Simulation summary

When sodium hafnium chloride (NaHf<sub>2</sub>Cl<sub>6</sub>) (space group P-31m) is calculated with GGA-PBEsol (remark: without LO-TO splitting), the top optical phonon is 294 cm-1.